PBEsol predicts that Al2Ga2PSb3 [Amm2] has a cell parameter a of 4.223 angstrom, a b-axis lattice constant of 8.450 angstrom and a lattice parameter c of 11.94 angstrom.
LDA predicts that H4NF [P63mc] has a cell parameter a of 4.341 angstrom and a lattice parameter c of 7.037 angstrom. When it is measured, a = 4.44 Å (hP4).
PBE gives Al2Ga3InN6 [P3m1] a cell parameter a of 3.242 angstrom and a lattice parameter c of 15.89 angstrom.
PBE predicts that L10 FeNi has a cell parameter a of 2.518 angstrom, a lattice parameter c of 3.572 angstrom, a ρ_calc of 8.397 g/cc, a mean nearest-neighbour distance of 2.518 angstrom and a shortest interatomic distance of 2.518 angstrom. In experiments on it, a = 2.533, c = 3.582 Å (tetrataenite, tetraauricupride type, primitive tetragonal cell, Z=1). In experiments on FeNi (tetrataenite, P4/mmm), the density is 8.28 g/cm³.